DFT results

According to r2SCAN+rVV10, Ag3VO4 (C2/c) has a net spin moment of 0.0 Bohr magnetons per atom.
At the MS2 level, orthorhombic intermetallic Sc₂Zn₃Ga₃ (Pmmm, orthorhombic) shows a net spin moment of 0.0 Bohr magnetons per atom.